First-principles data

## Ac2MnO5 (space group Pnma)
HSE06 results
calculated minimum direct band gap: 4.02 eV

## BaSm2CoO5 (space group Immm)
r2SCAN+U results
E_f: -3.08 eV per atom

## Na2Zn2Si2O7 (space group C2221)
r²SCAN results
magnetization M: 0.00 μB/atom

## Y4Co3Cu (space group Pmm2)
r²SCAN results
volume: 21.1 Å³ per atom

## Ba6Ni5O15 (space group R32)
r2SCAN+DMFT at 600 K results
magnetic-ion contribution to the states at the poorer edge of that gap: 0.00 %

## BaTiN2 (space group P4/nmm)
r²SCAN results
bulk modulus K: 111 GPa

## half-Heusler ScRhTe(110) slab
r²SCAN results
surface energy γ: 1.08 J m-2

## CsMgBr3 (cesium magnesium bromide) (space group P63/mmc)
r2SCAN+rVV10 results
ρ: 4.14 g/cm^3
energy relative to competing phases: -39 meV/atom
cohesive energy: 3.32 eV per atom